Computed values

We ran r²SCAN on the 197Au Mössbauer spectrum of La2Cu3Au2 (C2/m) and found that its Au quadrupole splitting is 2.87 mm/s, its electric field gradient Vzz at Au is 25.4 ×10²¹ V/m² and its EFG asymmetry parameter η at the Au site is 0.64.
We ran r²SCAN on the 193Ir Mössbauer spectrum of Sr3IrC4 (C2/m) and found that its Ir quadrupole splitting is -10.91 mm/s, its electric field gradient Vzz at Ir is -70.3 ×10²¹ V/m² and its EFG asymmetry parameter η at the Ir site is 0.19.
We ran r²SCAN on iridium-193 Mössbauer spectra of LaV2Ir2 (I4/mmm) and found that its Ir quadrupole splitting is -3.50 mm/s, its electric field gradient Vzz at Ir is -22.7 ×10²¹ V/m² and its EFG asymmetry parameter η at the Ir site is 0.00.
When iridium-193 Mössbauer spectra of MgIrGa4 (Pmma) is calculated with r²SCAN, the Ir quadrupole splitting is -0.67 mm/s, the electric field gradient Vzz at Ir is -4.25 ×10²¹ V/m² and the EFG asymmetry parameter η at the Ir site is 0.39.
When iridium-193 Mössbauer spectra of Y2ZrIr3 (P63/mmc) is calculated with r²SCAN, the Ir quadrupole splitting is 4.15 mm/s, the electric field gradient Vzz at Ir is 26.9 ×10²¹ V/m² and the EFG asymmetry parameter η at the Ir site is 0.08.
When the 197Au Mössbauer spectrum of Ca3Au2Ga9 (Immm) is calculated with r²SCAN, the Au quadrupole splitting is -0.77 mm/s, the electric field gradient Vzz at Au is -7.02 ×10²¹ V/m² and the EFG asymmetry parameter η at the Au site is 0.46.
We ran r²SCAN on gold-197 Mössbauer spectra of Sr2PdAuAs2 (P-6m2) and found that its Au quadrupole splitting is 4.17 mm/s, its electric field gradient Vzz at Au is 39.3 ×10²¹ V/m² and its EFG asymmetry parameter η at the Au site is 0.00.
When iridium-193 Mössbauer spectra of La2Rh3IrSb4 (P-4m2) is calculated with r²SCAN, the Ir quadrupole splitting is -2.43 mm/s, the electric field gradient Vzz at Ir is -15.8 ×10²¹ V/m² and the EFG asymmetry parameter η at the Ir site is 0.00.